WMo<sub>2</sub>Ru<sub>5</sub> (space group Fmm2, orthorhombic) by r²SCAN → minimum molybdenum–ruthenium bond distance d<sub>min</sub> 2.60 Å, minimum tungsten–ruthenium bond distance d<sub>min</sub> 2.68 Å
CaAuIn<sub>6</sub> (space group P4/mmm, tetragonal) by r²SCAN → Drude plasma energy ħΩ_p 5.02 eV, root-mean-square Fermi velocity 9.20 ×10⁵ m/s, ρ<sub>0λ</sub> product 19.2 ×10⁻¹⁶ Ω m², smallest intraband plasma frequency 4.39 eV, ħω_p (max) 5.31 eV, figure of merit ρλ along the optimal transport axis 17.7 ×10⁻¹⁶ Ω m²
Pd<sub>8</sub>Ga<sub>2</sub>Sn (space group C2/m, monoclinic) by r²SCAN → calculated bandgap 0.0 eV
Rb<sub>3</sub>GdSb<sub>2</sub>O<sub>6</sub> (space group P-3m1, trigonal) by r²SCAN → onset of opposite-spin states below the top of the valence band 0.19 eV, energy separation between the spin-up and spin-down conduction band minima 0.03 eV
RbTaB2O6 (space group Pmn21) by r²SCAN → electric field gradient (EFG) V<sub>zz</sub> at rubidium nuclei 2.19 ×10²¹ V/m², Rb quadrupolar asymmetry parameter η<sub>Q</sub> 0.42, magnitude of the Rb quadrupole coupling constant 7.08 MHz, highest zero-field quadrupole resonance frequency of the Rb nuclei 3.65 MHz, electric field gradient (EFG) V<sub>zz</sub> at tantalum nuclei -17.4 ×10²¹ V/m², Ta quadrupolar asymmetry parameter η<sub>Q</sub> 0.26
cubic barium plutonate by r²SCAN → minimum plutonium–oxygen bond distance d<sub>min</sub> 2.20 Å, minimum barium–oxygen bond distance d<sub>min</sub> 3.11 Å
AgAlBr<sub>3</sub>Cl (space group P1, triclinic) by r²SCAN+rVV10 → chlorine 3p band centre (filled states only, valence band top at zero) -2.62 eV
GdPdPtIn (space group P63mc) by r²SCAN → platinum 5d occupation number per atom 9.0, normalized first moment of the occupied Pt 5d projected density of states about E<sub>F</sub> -3.29 eV, indium 5s occupation number per atom 1.2, normalized first moment of the occupied In 5s projected density of states about E<sub>F</sub> -6.12 eV, indium 5p occupation number per atom 2.1, normalized first moment of the occupied In 5p projected density of states about E<sub>F</sub> -3.12 eV